First-principles data

compound & symmetry & system & theory & result \\
\hline
MgZrPdZn & F-43m & - & hybrid DFT (HSE06) & calculated energy band gap 0.0 eV \\
Ag2Cu2In(11-20) & R-3m & 10.1 Å film & DFT (r2SCAN) & surface formation energy 0.6 J/m² \\